ZB indium phosphide, (110) surface, 4.2 Å thin film | PBE+D3(BJ) (remark: doubtful: it includes the strain energy of another functional's geometry) | E_surf: 0.66 J m⁻² [measured: surface energy = 0.86 J/m² ((110) face, fracture surface energy)]
B₂Te₅ (space group I4/m), (100) surface, 16.0 Å thin film | PBE+D3(BJ) (remark: doubtful: it includes the strain energy of another functional's geometry) | E_surf: 0.43 J m⁻²
Cd5S3Te2 (space group I-4m2), (100) surface, 6.6 Å film | PBE | E_surf: 0.29 J m⁻²
HfCoNiSi2 (space group P4/nmm), (100) surface, 7.4 Å film | PET-OMat-S (machine-learned potential) | E_surf: 2.25 J m⁻²
NbTiCN (space group R3m), (112̄0) surface, 9.3 Å thin film | vdW-DF-C09 (remark: doubtful: it includes the strain energy of another functional's geometry) | E_surf: 3.38 J m⁻²
tetragonal molybdenum disilicide, (001) surface, 3.9 Å thin film | PBE | E_surf: 2.28 J m⁻²
α-SnS (space group Pnma), (010) surface, 4.0 Å film | PBE | E_surf: 0.23 J m⁻²
sylvite (potassium chloride), (001) surface, 18.7 Å thin film | PBE+D3(BJ) (remark: doubtful: it includes the strain energy of another functional's geometry) | E_surf: 0.23 J m⁻² [measured: surface energy = 0.11 J/m² ((001) face, extrapolated to 0 K, cleavage or contact angle)]
Cd₃Th (space group P6₃/mmc), (0001) surface, 4.9 Å thin film | r2SCAN | E_surf: 0.96 J m⁻²
Zn₂Mg₃O₅ (space group I4/mmm), (110) surface, 8.5 Å thin film | WC (remark: doubtful: it includes the strain energy of another functional's geometry) | E_surf: 1.07 J m⁻²
Sc4O3Se2S (space group C2), (100) surface, 13.2 Å film | PBE (remark: doubtful: the cells may differ in a second way, such as a distortion that only some of them made, so their differences needn't come from the stated change) | E_surf: -0.14 J m⁻²
Sn₂CuAu (space group P3̄m1), (112̄0) surface, 8.6 Å thin film | PET-OMat-S (machine-learned potential) | E_surf: 0.69 J m⁻²